Calculations on Y at the C position in 3C-SiC (charge +3, Y relaxed off the site, no free-carrier scattering, 1e20 defects/cm³, 300 K, relaxation-time approximation) with HSE06 (partly with r²SCAN force constants) + T-matrix and Boltzmann transport (remark: the same calculation in r2SCAN missed its lab check on dopants that give free carriers; the defect's scattering is probably a little low; may not be converged in the phonon mesh; from a small supercell, whose images affect the defect strongly) yield a phonon frequency at 50% cumulative lattice thermal conductivity of 1.9 THz and a cutoff phonon mean free path for 50% accumulation of κ_lat of 1200 nm.

Calculations on sphalerite-type AlN with B occupying 12.5% of the cation sublattice (stress-free, one quasi-random Al42B6N48 cell) with LDA (remark: not checked against measurements) yield an a lattice parameter of 4.252 Å.

Calculations on H2 dissociation (H2* → 2 H*) on Ir(111) with 3.1 preadsorbed acac ligands per nm² (1.61 nm² cell, acac: acetylacetonate) with RPBE//rev-vdW-DF2 (remark: not checked against measurements; an adsorbed state may be short-lived; only a state on top of the layer, and a chemisorbed one may have been missed; it may split as it lands; the layer rearranges into a lower form than its reference; the layer has a lower arrangement that the search missed; the search may have missed a lower arrangement of the layer) yield a reaction energy E_rxn, non-interacting separate adsorbates of -0.29 eV.

Calculations on the reaction O-H* + MoO2Cl2 → O-MoO2Cl* + HCl at a full inhibitor layer of bis(dimethylamino)dimethylsilane (bound by SiMe2(NMe2)2 + H* → SiC4H12N* + C2H7N; 2.3 per nm²), less one molecule per cell, on hydroxylated monoclinic ZrO2(-111) facet bearing 4.5 bridging OH groups per square nanometer (1.33 nm² cell, gas at 10 Pa) with transition-state theory on r²SCAN+rVV10 (remark: not checked against measurements; with estimated vibrations) yield a −kB d ln k_des/d(1/T) of the gaseous product at 400 °C of 0.36 eV, a lg(A/s⁻¹), desorption of the gaseous product, T = 400 °C of 15.2 and a log10 of the rate coefficient for desorption of the gaseous product in s⁻¹ at 400 °C of 12.5.

With transition-state theory on rev-vdW-DF2//r²SCAN+rVV10, we obtain for the reaction [C4H9S]* + HfCl4 → Cl* + [C4H9S]HfCl3 at a full inhibitor layer of butanethiol (bound by BuSH + OH* → C4H9S* + H2O; 5.2 per nm²) on amorphous InGaZnO4 with 6.9 OH per nm² (1.16 nm² cell, gas at 10 Pa) (remark: not checked against measurements; from a constrained structure, not a true saddle; in the adsorbed product the ligand only bridges to the surface; one patch of a glass that a learned potential made; the separated products may be too high; the slab has a lower form; with estimated vibrations) a log10 of the net rate per site in s⁻¹ at 150 °C, ignoring competing reactions of -2.5, a log10 of the net rate per site in s⁻¹ at 250 °C, ignoring competing reactions of -2.5 and a log10 of the net rate per site in s⁻¹ at 350 °C, ignoring competing reactions of -2.4.

Calculations on the band of the Al-N stretch of NH2 bonded to Al (mixed with the rock of NH2 bonded to Al; motion of the slab's own bonds; the higher in wavenumber of 2 such; one mode per cell) at the reacting site before the step N-H* + Hf(NMe2)4 → N-Hf(NMe2)3* + HNMe2 on AlN(10-10), with one NH2 on each top Al and one H on each top N (0.9 nm² cell) with r²SCAN+rVV10 yield a mean bond length ⟨r⟩ of the stretching bonds of 1.829 Å, a bond-parallel Cartesian force constant k∥ between the two bonded atoms of 15.4 eV/Å² and an assigned motion's contribution to the vibrational band of 35 %.

With PBE0-D3(BJ), we obtain for the gas-phase reaction ZrCl3(OtBu) → ZrCl2(OtBu) + Cl (remark: not checked against measurements) a ΔH_diss(298 K) of the bond of 485.0 kJ mol⁻¹ and a reaction entropy at 298 K and 1 bar of 142 J/(mol K).

Calculations on Y on Ga's site at the intrinsic stacking fault on (111) in GaAs in F-43m (charge 0) with PBEsol on rescaled r²SCAN geometries (VASP) (remark: not checked against measurements) yield a ΔE_seg (site adjacent to the fault plane, nearest position, negative = segregation favored) of -0.189 eV.

Calculations on CH3C(O)CHCHCHC on Ru(0001) with rev-vdW-DF2 yield a minimum adsorbate–surface C–Ru distance of 1.99 Å, a minimum adsorbate–surface O–Ru distance of 2.18 Å, a maximum C-C bond length within the adsorbate of 1.51 Å and a C–O bond length in the adsorbate of 1.34 Å.

Calculations on the reaction HCl(g) → Cl(surface) + 1/2 H2(g) on initially bare Al(111), after adsorbing 14.5 Cl per nm² (0.83 nm² cell) with RPBE//r²SCAN+rVV10 (remark: r2SCAN+rVV10 missed its lab check; a rebuilt layer, which a real surface needn't reach) yield a mean differential reaction energy over the range from zero to this coverage of -0.94 eV.

With transition-state theory on HSE06-D3(BJ)//r²SCAN+rVV10, we obtain for the reaction N-H* + Ru(EtCp)2 → N-Ru(EtCp)* + EtCpH (Ru(EtCp)2 = bis(ethylcyclopentadienyl)ruthenium) at a full inhibitor layer of acetylacetone (enol) (bound by Hacac + NH2* → C5H7O2* + NH3; 3.4 per nm²), less one molecule per cell, on amorphous Si3N4 surface with 4.3 NH2 nm⁻² and 4.3 NH nm⁻² (1.16 nm² cell, gas at 10 Pa) (remark: not checked against measurements; its edge-sharing tetrahedra may be unusually reactive; one patch of a glass that a learned potential made; the slab has a lower form; with estimated vibrations) an Arrhenius activation energy of the surface reaction starting from the adsorbed state at 250 °C of 3.57 eV, a log10 of the rate constant from the adsorbed state in s⁻¹ at 250 °C of -21.5, a log10 of the backward rate constant (s⁻¹) at 250 °C of 8.1 and a log10 of the reaction probability per impingement at T = 250 °C of -32.6.

Calculations on an O atom (neighbours Ga at 1.79 Å (which has 4 O), Zn at 1.93 Å (4 O), Zn at 1.94 Å (4 O); 3.59 Å from the defect) at an O vacancy (charge +2; the missing O was bonded to 1 In, 1 Ga and 2 Zn; nearest metals Ga at 2.0 Å, Zn at 2.1 Å, Zn at 2.6 Å, In at 2.7 Å and Zn at 3.2 Å) in amorphous oxide with a metal composition of In:Ga:Zn = 1:1:4 (1 eV broadening, energy scale calibrated to ZnO's measured peak) with LAK with a full core hole on r²SCAN geometries (remark: not checked against measurements; a learned potential made the glass; includes a lasting rearrangement of the glass) yield a peak absorption cross section at the oxygen K edge (1st peak out of 2) of 0.63 Mb and an O K-edge XANES peak height (absolute cross section, 2nd of 2 peaks) of 1.07 Mb.